{"compound": "Dy2CF2", "space_group": "P4/nmm", "method": "r²SCAN+rVV10", "remark": "4f levels left out", "calculated E_gap [eV]": 0.00}
{"compound": "TiV4MoO9", "space_group": "P321", "method": "HSE06", "total magnetic moment per atom [Bohr magnetons per atom]": 0.27}
{"compound": "K24Mo11O45", "space_group": "P1", "method": "r2SCAN", "volume [Å³ per atom]": 19.0}
{"compound": "BaCuGeO", "space_group": "I4/mmm", "method": "r²SCAN+rVV10", "modulus of rigidity [GPa]": 47, "elastic modulus (E) [GPa]": 118}
{"compound": "Li3InV2O8", "space_group": "R3", "system": "neutral v_O, O-rich conditions", "method": "r2SCAN", "energy of formation [eV]": 3.79}
{"compound": "lithium hafnate (Li2HfO3)", "space_group": "C2/c", "method": "r2SCAN", "formation energy [eV/atom]": -3.01, "observed": "formation enthalpy -1774 kJ/mol (monoclinic, 298 K)"}
{"compound": "Nb3VO4", "space_group": "Pm-3n", "method": "r2SCAN", "modulus of rigidity [GPa]": 141, "elastic modulus (E) [GPa]": 355}
{"compound": "Sr6CuNi4O15", "space_group": "C2", "system": "element: O", "method": "r2SCAN", "O vacancy formation energy E_vac at the surface [eV]": 0.32}